RPBE predicts that ordered Sn0.5Ge0.5 [#216] has a density of states within about 0.2 eV of the Fermi level of 0.025 states/eV per atom. r2SCAN gives HgGa2 [Fm-3m] a density of states within about 0.2 eV of the Fermi level of 0.341 states/eV per atom. PBE predicts that L12 MgAg3 [Pm-3m] has a density of states within about 0.2 eV of the Fermi level of 0.286 states/eV per atom and a mean Fermi velocity of 12.78 10⁵ m/s. LDA predicts that Ti2CuAl [I4/mmm] has a density of states within about 0.2 eV of the Fermi level of 1.170 states/eV per atom and a mean Fermi velocity of 3.228 10⁵ m/s.